DFT results

With DFT (r2SCAN), we obtain for Rh5MgY2Si2 (P4/mbm) an interband ε2 (0.5 eV) of 60, an interband ε2 (0.75 eV) of 42, an interband ε2 (1 eV) of 34, an interband ε2 (1.25 eV) of 28, an interband ε2 (1.5 eV) of 25 and an interband ε2 (2 eV) of 16.
With DFT (r2SCAN), we obtain for Al3Pd4Ca2 (Cmce) an interband ε2 (0.5 eV) of 113, an interband ε2 (0.75 eV) of 68, an interband ε2 (1 eV) of 36, an interband ε2 (1.25 eV) of 26, an interband ε2 (1.5 eV) of 19 and an interband ε2 (2 eV) of 12.
With DFT (r2SCAN), we obtain for CuNbSe2 (P63mc) an interband ε2 (0.5 eV) of 0.00, an interband ε2 (0.75 eV) of 0.00, an interband ε2 (1 eV) of 0.07, an interband ε2 (1.25 eV) of 5.1, an interband ε2 (1.5 eV) of 20 and an interband ε2 (2 eV) of 14.
With DFT (r2SCAN), we obtain for PtCo4V (P6/mmm) an interband ε2 (3 eV) of 19 and an interband ε2 (5 eV) of 5.5.